DFT results

When the coincidence interface of Rh(111) with Al-terminated α-Al2O3(0001) (domain-matched at 3:1 surface unit cells, 30° twist, Al2O3 carrying strains of -2.2% and -2.2%) is calculated with PBEsol (remark: not checked against measurements; an idealized interface; its electronic or magnetic state is unsure), the work of cleavage in Rh, interfacial layer retained at the interface is 5.27 J m⁻².